- trigonal ordered Ge0.5625Si0.4375 (P3m1): HSE06 calculated E_g^dir 1.154 eV
- ZrSnPtS6 (P-31c): rev-vdW-DF2 calculated E_g^dir 1.211 eV